Calculated properties

Formula; Space group; Case; Functional; Mean voltage for removing all the Li, by HSE06 [V]
LiMnPO₄; Pnma, no. 62; element: Li; HSE06; 3.67